- Cs₂MoBr₆ [I4/mmm]: r2SCAN+rVV10 volume 33.5 Å³/atom
- KTiS₂ [P6₃/mmc]: r2SCAN volume 20.9 Å³/atom